Calculated properties

## bare Ru(0001), reaction Ru(EtCp)(NC4H4) → C11H12NRu* + H* (by C-H scission; Ru(EtCp)(NC4H4) = (ethylcyclopentadienyl)(pyrrolyl)ruthenium) at a full inhibitor layer of acetylacetone (enol) (bound by Hacac → C5H7O2* + ½ H2; 2.5 per nm²), 1.57 nm² cell
r2SCAN+rVV10 results
remark: a spectator ligand has slipped on or left its metal; an unconfirmed saddle; other bonds change too; the inhibitors move aside, over an unknown barrier
Bader partial charge on the reacting Ru atom in the transition-state structure: 0.08 e
Bader partial charge on the reacting C atom in the transition-state structure: -0.25 e
Bader partial charge on the reacting H atom in the transition-state structure: -0.01 e